Calculated properties

r2SCAN+rVV10 run on Ag2F(10-10) on Rb2S(110) finished: shortest distance across = 2.37 Å, interface dipole = 2.03 eV